## Co$_{2}$ZrGe$_{3}$ (No. 139), (001) in-plane biaxial strain of -3%
PBEsol+DMFT results
largest lasting moment of a d shell in the paramagnet: 0.132 μB
largest instantaneous moment of a d shell: 1.403 μB
mass enhancement of the quasiparticles: 1.183

## VTaS4 (P-1)
PBEsol+DMFT results
largest lasting moment of a d shell in the paramagnet: 1.081 μB
largest instantaneous moment of a d shell: 2.046 μB
mass enhancement of the quasiparticles: 2.007

## Sn$_{2}$CuV (No. 123)
PBEsol+DMFT results
remark: not the ground state
largest lasting moment of a d shell in the paramagnet: 1.363 μB
largest instantaneous moment of a d shell: 2.367 μB
mass enhancement of the quasiparticles: 2.122

## ordered Ti$_{0.75}$Hf$_{0.25}$S$_{0.25}$Se$_{1.75}$ (No. 8), same cell size and shape as Sn$_{3}$HfSSe$_{7}$
PBEsol+DMFT results
largest lasting moment of a d shell in the paramagnet: 0.058 μB
largest instantaneous moment of a d shell: 1.438 μB